crystal & symmetry & system & method & remark & result \\
\hline
TS of the protolysis AlH(CH3)2(g) + HBr(g) → AlH(CH3)Br(g) + CH4(g) & - & singlet-state reaction & ωB97X-D3(BJ) & - & breaking Al–C bond length 2.03 Å; breaking-bond Al-C MBO 0.85; breaking H–Br bond length 1.54 Å; breaking-bond H-Br MBO 0.68; Al···Br separation in the nascent bond 2.66 Å; Mayer bond order of the incipient Al···Br bond 0.39 \\
a Ge vacancy near the interface of SiO2 on Ge(001) & - & 3.4 Å into the Ge from interface 1, at a site bonded to 4 Ge, Fermi level at the VBM of Ge, against Ge & r2SCAN & one site in one model; a nearby site is lower; a lower state of another sort isn't counted; not converged with the cell's size; not checked against measurements & E_form(q = 0) 3.04 eV \\
GaN (gallium mononitride) & - & N–P defect pair (N_{i}–P_{N}), charge +1, C1 symmetry, local vibrational mode: the 2nd highest of 6 found about its light atoms & RPBE at r2SCAN's lattice & may lie within the host's longitudinal optical band & vibrational frequency in the harmonic approximation 749 1/cm \\
AlSb & F-43m & recoiling Al atom, bonded to 4 Sb, 144-atom cell at 0 K, kicked about 3° off [100], 53° from pointing at a bonded neighbour, on a line that passes 2.0 Å from the Sb atom 4.7 Å ahead, one trajectory after a recoil of 14.3 eV & HSE06 on r2SCAN geometries & not checked against measurements & max. PE over trajectory frames (perfect lattice taken as zero) 12.07 eV \\
a Ge vacancy near the interface of SiO2 on Si0.5Ge0.5(001) strained to Si & - & 9.0 Å into the Si0.5Ge0.5 from interface 2, at a site bonded to 2 Ge + 2 Si & r2SCAN & one site in one model; a nearby site is lower; a lower state of another sort isn't counted; the defect moves or rebonds away from this site; not converged with the cell's size; the same calculation in HSE06 missed its lab check & effective correlation energy U (negative for negative-U behavior), charge state -2 0.56 eV; effective correlation energy U (negative for negative-U behavior), charge state -3 0.21 eV \\
chd* → cyclo[CH2CHCHCHCHCH]* + H* on Mo(110) with 2.7 CH2CHCH2 nm⁻² preadsorbed & - & 1.12 nm² cell, chd: 1,3-cyclohexadiene & RPBE//rev-vdW-DF2 & the layer rearranges into a higher form than its reference, and a lower one may exist & ΔΔE_TS (covered − clean, each vs. gas phase) 1.12 eV \\
(0001) face of bare cobalt & - & ordered monolayer of the sulfonic acid C6H6O3S (R-SO3H → RSO3* + ½ H2, R = phenyl), packing density 3.81 molecules/nm², 2 per supercell & optB88-vdW on rev-vdW-DF2 geometries & not checked against measurements; noisy by about 0.05 eV & work function of the bare surface 5.24 eV \\
Ni in fcc Rh (at the Σ3 (111)[1-10] coherent twin STGB) & - & taking the place of rhodium atoms, 1.33 solute atoms per square nanometre & LDA + Landauer transport & the same calculation in r2SCAN missed its lab check on pure metals' clean boundaries; what a magnetic solute adds depends strongly on the functional; the functionals differ on the solute's moment; may not be converged; its magnetic state is unsure & spin-resolved specific resistance (spin up) 0.217 fΩ m²; specific resistance for spin-down electrons 0.217 fΩ m² \\
HfZrO4 & Pc & Ga on Hf's site next to Y on Zr's site, polar orthorhombic phase, Hf and Zr in alternate (001) planes, charge 0, atom: Ga with 6 O at 1.87 to 2.30 Å, part of the defect & r2SCAN ΔSCF & such values missed their lab check, which had only other elements & Ga 2p BE shift referenced to the gallium-on-hafnium defect with charge -1 0.31 eV; Ga 2p initial-state CLS vs. Ga_Hf (q = -1) 0.27 eV; final-state contribution to the Ga 2p core-level shift relative to Ga on the Hf site in charge state -1 0.04 eV \\
amorphous Si2N2O & - & reaction Si-O + CH3OH → Si-OCH3 + H-O of one molecule with one Si-O bond, at one 1.63 Å bond picked for a low transition state, with the attacked Si bonded to 3 O and 1 N, and the leaving O to 2 Si at an angle of 122° to the bond & r2SCAN+rVV10 & a learned potential made the glass & change in zero-point energy on forming the prereaction complex from the gas-phase molecule and the empty glass 0.13 eV \\
GaAs (gallium monoarsenide) & F-43m, #216 & boron on the gallium sublattice at the Ga core of an undissociated 60° perfect dislocation, Burgers vector 1/2⟨110⟩, line along ⟨110⟩, glide plane (111), core structure: glide set, with a 5/7 ring and a single period, one defect per 16.0 Å of line & HSE06 on r2SCAN geometries & the same calculation in r2SCAN missed its lab check in Si & segregation energy to the dislocation for charge state 0, sign chosen so that positive means attraction 0.78 eV \\
GaP (gallium monophosphide) & - & Sn substituting for P, charge +1, spin 1, about C3v symmetry, nucleus: Ga with 3 P at 2.32 to 2.34 Å and 1 Sn at 2.64 Å, 2.64 Å from the atom with the most spin, mean of 3 alike & PBEsol on HSE06 geometries & the ground state is unsure; the isotropic part lacks core polarization & A_iso(⁶⁹Ga) 14.0 MHz; dipolar hyperfine coupling T(⁶⁹Ga) (A∥ = A_iso + 2T) 17.2 MHz \\
five-coordinate site of α-AlF3(01-12) & - & reaction Al(CF3COO)* + 2 F* → Al vacancy + AlF2(CF3COO)(g) at a top Al atom (originally bonded to 5 F), 1.92 nm² supercell & HSE06-D3(BJ)//r2SCAN+rVV10 & not checked against measurements & E_des of the etch product 6.00 eV \\
(101) surface of α-cristobalite SiO2 with a single-silanol density of 4.9 nm⁻² & - & C atom (in C2H5OSb; bonded to 3 H and C) of the adsorbed product of the step O-Sb(OEt)2* + H → O-Sb(OEt)* + EtOH (earlier: Sb(OEt)3 binds at O-H and loses OEt as EtOH), adsorption density 0.61 nm⁻² & r2SCAN ΔSCF on r2SCAN+rVV10 geometries & not checked against measurements; the product may have lower forms; less sure, as electrons probably drifted into a level that the hole pulls down & core-level C 1s binding-energy shift (relative to C bonded to 3 H and C in gaseous Sb(OEt)3) -0.49 eV; final-state (screening) part of the C 1s shift (relative to C bonded to 3 H and C in gaseous Sb(OEt)3) -0.75 eV \\
gaseous Al2(C6H15OSi)4H2 (C6H15OSi has SMILES CC(C)(C)[Si](C)(C)[O-]) & - & from the crystal with space group Pbcn, 4 formula units per primitive cell & rev-vdW-DF2 & - & μ 0.45 D; mean r(Al–O) 1.802 Å \\
TiO2 (titanium(IV) oxide) & I4_1/amd, #141 & anatase structure, uniaxial tension along [110], all other stress components relaxed & r2SCAN & past the first instability in r2SCAN & volume strain εV in tension at ε = 37.5% 14.5 %; volume strain εV in tension at ε = 40% 16.0 %; volume strain εV in tension at ε = 42.5% 17.6 %; volume strain εV in tension at ε = 45% 19.3 %; volume strain εV in tension at ε = 47.5% 20.9 %; volume strain εV in tension at ε = 50% 22.5 % \\
ZrB2 (zirconium boride) & P6/mmm, #191 & Pd substituting for B & optB86b-vdW on r2SCAN geometries & not checked against measurements; may not be converged with the cell's size & heat of solution of palladium (references: bulk Pd and bulk B) 3.97 eV \\
beta-gallium sesquioxide & C2/m, #12 & Tc substituting for Ga, charge +2, spin 1, on the Ga site with 6 O at a mean 2.00 Å, about C1 symmetry, nucleus: Ga with 6 O at 1.91 to 2.16 Å, 3.14 Å from the atom with the most spin & HSE06 & the isotropic part lacks core polarization & A_iso(⁶⁹Ga) 42.3 MHz; dipolar hyperfine coupling T(⁶⁹Ga) (A∥ = A_iso + 2T) 1.89 MHz \\
amorphous In-Ga-Zn oxide (In:Ga:Zn = 5:1:3) & - & O atom (bonded to 3 In and 1 Zn; 1.73 Å from the defect) at interstitial H (charge -1; as a hydroxyl; nearest metals In at 2.5 Å, In at 2.5 Å, Zn at 2.5 Å, In at 2.6 Å and In at 2.7 Å) & r2SCAN & not checked against measurements; a learned potential made the glass; it may ionize in a larger cell; metals trap two of the electrons, and in HSE06 such forms are almost never as stable as charge +1; includes a lasting rearrangement of the glass; without the cell's charged background, about 0.2 eV higher per unit of positive charge; with the core hole its sign may differ & initial-state contribution to the O 1s binding energy shift from the average over O atoms in the defect-free film -0.34 eV; initial-state O 1s core-level binding energy shift relative to the same atom in the defect-free structure -0.25 eV \\
near-interface O interstitial in HfO2/Ge(001) & - & 0.5 Å into the Ge from interface 1, the upper (001) face of Ge against HfO2, bonded to 2 Ge at charge +2, bonded to 1 Ge + 1 Hf at charge -2, Fermi level at the VBM of Ge, against O2 molecules & HSE06 & one site in one model; includes a wider rearrangement of the stack; not checked against measurements & E_form(q = +2) -3.74 eV \\
perovskite SrZrO3 with 1 Y for Zr and 1 F for O in 8 formula units & - & lowest arrangement found, stress-free, space group P1 & HSE06 on r2SCAN+rVV10 geometries & not checked against measurements & calculated energy band gap 5.24 eV \\
aqueous cleavage of the Ge-O bond of Ge(OH)3-OSiH3 (a cluster model of SiGe's oxide) by oxalic acid & - & associative pathway, 3 additional explicit waters, etchant concentration 1 mol/L & r2SCAN-D4/SMD//B3LYP-D4 & this method missed its lab check & Gibbs free energy change for forming the third intermediate (adduct) from the isolated reactants at 25 °C -8.7 kJ/mol; ΔG(separated reactants → adduct Int4) at 25 °C -4.1 kJ/mol; ΔG‡ of TS5 measured from the separated reactants (H-transfer step, 25 °C) 9.9 kJ/mol; relative free energy ΔG of the adduct IM5 at 25 °C (separated reactants taken as zero) 12.3 kJ/mol; INT6 adduct free energy at 25 °C referenced to infinitely separated reactants 25.0 kJ/mol; ΔG(TS7) vs. separated reactants, Ge–O bond breaking, T = 25 °C 27.4 kJ/mol \\
H_i in a-In-Sn-Zn-O (In:Sn:Zn = 4:1:1) & - & - & HSE06 & a learned potential made the glass; not checked against measurements; the RPA puts such levels lower in energy & SD over samples of ε(+1/-1) (most stable site for each charge, hydride only at q = -1) 0.11 eV \\
bare Si0.5Ge0.5(100) in the p(2×2) buckled-dimer reconstruction & - & O atom (bonded to 2 O) of intact adsorbed O3, adsorption density 0.82 nm⁻² & PBEsol ΔSCF on r2SCAN+rVV10 geometries & one random arrangement of the alloy; at best metastable, as a reacted form is lower; less sure, as electrons probably drifted into a level that the hole pulls down & binding energy Eb of the oxygen 1s level with respect to the vacuum level of the surface without adsorbates (calibrated to one measured line) 537.87 eV \\
amorphous In-Ga-O with In:Ga = 1:2 & - & O atom (bonded to 2 Ga at 1.76 to 1.77 Å), quenched structure 7, no defects & LAK on r2SCAN geometries & such values missed their lab check; a learned potential made the glass & NQCC C_Q for ¹⁷O -6.40 MHz \\
clean (111) surface of nickel & - & N atom (in C6H18N3Ti; bonded to 2 C and Ti; one of 2 alike) of the adsorbed product of the step Ti(NMe2)4 → Ti(NMe2)3* + NMe2*, adsorption density 1.20 nm⁻² & r2SCAN on r2SCAN+rVV10 geometries & the product may have lower forms & Bader atomic charge q(N) in the electronic ground state -1.23 e; spread of initial-state N 1s binding-energy shifts over like sites (maximum minus minimum) 0.11 eV \\
additional rhenium atom in the amorphous Cu50Ta50 matrix & - & largest interstitial voids as initial sites, relaxed, arithmetic mean over sites & r2SCAN & this method missed its lab check; a learned potential made the glass; other atoms move most in some hops; single hops understate the barrier to diffusion & smallest single-jump activation barrier 1.32 eV \\
In2O3 with an amorphous structure & - & O atom (bonded to 4 In; 3.61 Å from the defect) at an O vacancy (charge +2; the missing O was bonded to 4 In; nearest metals In at 2.3 Å, In at 2.5 Å, In at 2.5 Å, In at 2.7 Å and In at 3.7 Å) & HSE06 on r2SCAN geometries & such values missed their lab check; a learned potential made the glass & NQCC C_Q for ¹⁷O 3.04 MHz \\
alpha-calcium difluoride & - & diffusion of interstitial Cr, path: the lowest for long-range travel, charge +3 & r2SCAN & the supercell may bias an open shell's anisotropy; not checked against measurements & Em(ΔV/V0 = -1.5%, hydrostatic strain) 2.182 eV; Em(ΔV/V0 = +1.5%, hydrostatic strain) 2.079 eV; minimum hopping barrier among orientations at ε_biaxial = -2% in the (001) plane 2.182 eV; minimum hopping barrier among orientations at ε_biaxial = +2% in the (001) plane 1.993 eV; lowest migration barrier over all orientations with uniaxial stress along [110] giving -1% strain 2.134 eV; lowest migration barrier over all orientations with uniaxial stress along [110] giving +1% strain 2.067 eV \\
single P atom adsorbed on monolayer 1T-PtSe2 & - & - & PBEsol & the same calculation in r2SCAN+rVV10 missed its lab check on barriers; the adatom is metastable, as it's lower once it enters or rearranges the surface; it may sink or react before it hops & surface migration energy by the hopping mechanism, easiest direction 1.083 eV \\
amorphous InGaZnO_x (In/Ga/Zn molar ratio 1/3/6) & - & Ga atom (bonded to 4 O; 3.67 Å from the defect) at an O vacancy (charge 0; the missing O was bonded to 1 Ga and 3 Zn; nearest metals Ga at 1.6 Å, Zn at 1.7 Å, Zn at 1.8 Å, Zn at 2.7 Å and Zn at 3.0 Å) & r2SCAN & not checked against measurements; a learned potential made the glass; with the core hole its sign may differ & initial-state contribution to the Ga 1s binding energy shift from the average over Ga atoms in the defect-free film 0.07 eV; initial-state Ga 1s core-level binding energy shift relative to the same atom in the defect-free structure -0.12 eV \\
alpha-Al2O3 & R-3c & N on O's site, net spin 0 μB at charge +1 and 1 μB at charge 0 & HISS & the spin is unsure & mass-weighted displacement ΔQ between charge states +1 and 0 3.95 amu^½ Å; maximum ionic displacement between the +1 and 0 charge states 0.75 Å \\